Computed values

Within rSCAN, a freestanding sheet of Bi2Se2Te (remark: doubtful) is found to have an ionization energy of 6.25 eV.

Within LDA, a freestanding sheet of ScSbSeTe2 (remark: doubtful) is found to have an ionization energy of 5.14 eV.

Within PBEsol, a sheet of BiSbS3 (+1.6% biaxial strain in its plane) (remark: doubtful) is found to have an ionization energy of 6.11 eV.

A freestanding sheet of TiSnS4 (+1.2% in-plane biaxial strain) was studied in PBE, where its ionization energy equals 6.49 eV.

Within r²SCAN, a freestanding sheet of ordered W0.5Mo0.5SSe (+1.6% in-plane biaxial strain) is found to have an ionization energy of 5.72 eV.

Within PBE, a sheet of GeS (+2.4% uniaxial strain in its plane, at right angles to a shortest lattice vector) is found to have an ionization energy of 4.62 eV.

Within RPBE, a sheet of CdMgCl4 (+0.8% biaxial strain in its plane) is found to have an ionization energy of 8.08 eV.

A freestanding sheet of GaS was studied in HSE06@PBE, where its ionization energy equals 6.77 eV.

A sheet of GeSb2Se2Te2 was studied in rev-vdW-DF2 (remark: doubtful), where its ionization energy equals 5.29 eV.

Within WC, a freestanding sheet of MoSSe (remark: doubtful) is found to have an ionization energy of 5.36 eV.

Within PBE+D3, a sheet of SnP2S6 (+1% biaxial strain in its plane) is found to have an ionization energy of 6.51 eV.

A freestanding sheet of Sn2GeS6 was studied in PBE, where its ionization energy equals 6.69 eV.